Simulation summary

Calculations on the (211) face of CsCl-type RuSi [Pm-3m] with DFT (r2SCAN) yield a specific surface energy of 1.99 J m⁻². Calculations on the (11-1) face of Ca2TiRuO6 [P21/c] with DFT (r2SCAN) yield a specific surface energy of 1.39 J m⁻². With r2SCAN+U+rVV10, we obtain for the (21-30) face of 2H-CuCoO2 (spin-unpolarized) a specific surface energy of 1.99 J m⁻². With r2SCAN+rVV10, we obtain for the (121) face of HgIn4Te3 [P2/c] a specific surface energy of 0.34 J m⁻².